crystal; space group; method; anisotropic Eliashberg T_c [K]; experiment
Li3MgPb4; Im-3m, no. 229; anisotropic Eliashberg theory in PBEsol; 2.7; -
Li2BC; R3m; anisotropic Eliashberg theory in PBEsol; 0.0; -
LiRh2Sn; Fm-3m, no. 225; anisotropic Eliashberg theory in PBEsol; 0.0; -
Ba2CuSi2P; P3m1, no. 156; anisotropic Eliashberg theory in PBEsol; 0.6; -
cubic Ti3Sb; -; anisotropic Eliashberg theory in PBEsol; 19.5; superconducting temperature = 5.6 K (A15)
Nb2CH; P3m1, no. 156; anisotropic Eliashberg theory in PBEsol; 0.0; -
HfTaNb4; P4/mmm, no. 123; anisotropic Eliashberg theory in PBEsol; 18.1; -
Li2RhSn; F-43m, no. 216; anisotropic Eliashberg theory in PBEsol; 0.1; -
NaLi2P2; I4/mmm, no. 139; anisotropic Eliashberg theory in PBEsol; 0.0; -
AcAu; Pm-3m, no. 221; anisotropic Eliashberg theory in PBEsol; 1.1; -
NaLi2; Fd-3m, no. 227; anisotropic Eliashberg theory in PBEsol; 0.0; -
Y3ScS2; P4mm, no. 99; anisotropic Eliashberg theory in PBEsol; 0.3; -
Tc2Os; P6_3/mmc, no. 194; anisotropic Eliashberg theory in PBEsol; 4.9; -
YIr4Cd; F-43m, no. 216; anisotropic Eliashberg theory in PBEsol; 14.1; -
Ti5Tc2Zn; P4/mmm, no. 123; anisotropic Eliashberg theory in PBEsol; 6.6; -
LaRh2P2; P4/nmm; anisotropic Eliashberg theory in PBEsol; 2.9; -
YZrN2; I4_1/amd, no. 141; anisotropic Eliashberg theory in PBEsol; 3.9; -
Ti3Se4S2; P-3m1, no. 164; anisotropic Eliashberg theory in PBEsol; 0.6; -
PdH; F-43m, no. 216; anisotropic Eliashberg theory in PBEsol; 0.0; PdH (NaCl type, Fm-3m): superconducting temperature = 9 K (approximate value)
ZrAs; Fm-3m, no. 225; anisotropic Eliashberg theory in PBEsol; 6.1; -
Sc3TlB; Pm-3m; anisotropic Eliashberg theory in PBEsol; 5.7; -
ThBN; Cmcm, no. 63; anisotropic Eliashberg theory in PBEsol; 0.0; -
Zr6RuBi2; P-62m, no. 189; anisotropic Eliashberg theory in PBEsol; 5.5; -
RaAcAu3Pb; P3m1; anisotropic Eliashberg theory in PBEsol; 0.2; -
Sc3MgN; Pm-3m; anisotropic Eliashberg theory in PBEsol; 1.3; -
AuBi2; Pa-3; anisotropic Eliashberg theory in PBEsol; 1.7; -
Rh3InPbSe2; R-3m, no. 166; anisotropic Eliashberg theory in PBEsol; 0.0; -
TaTc3C; Pm-3m, no. 221; anisotropic Eliashberg theory in PBEsol; 3.0; -
Ba2Pt; R-3m; anisotropic Eliashberg theory in PBEsol; 0.0; -
Li2HgAl; F-43m, no. 216; anisotropic Eliashberg theory in PBEsol; 0.0; -
Sc2PbC; P6_3/mmc, no. 194; anisotropic Eliashberg theory in PBEsol; 0.3; -
L12 ThRh3; -; anisotropic Eliashberg theory in PBEsol; 0.0; -